ωB97X-D3(BJ) run on product complex of the gas-phase ligand exchange TiCpCl3 + AlH3 → TiHCpCl2 + AlH2Cl, singlet finished: entropy with respect to the infinitely separated reactants (298 K, 1 bar) = -170.9 J/(mol K), Ti···Al separation in the additional bonding contact between the reactants = 2.92 angstrom, MBO of the extra Ti–Al bond between the two reactants = 0.25, Ti···H separation in the additional bonding contact between the reactants = 1.82 angstrom, MBO of the extra Ti–H bond between the two reactants = 0.46, Cl···Al separation in the additional bonding contact between the reactants = 2.22 angstrom
ωB97X-D3(BJ) run on pre-reactive complex for the oxidative addition reaction RhH(CO)3 + NH3 → RhH2(NH2)(CO)3 in the gas phase, singlet finished: entropy with respect to the infinitely separated reactants (298 K, 1 bar) = -144.6 J/(mol K), sum of Hirshfeld charges on the atoms of the first reactant = -0.21 e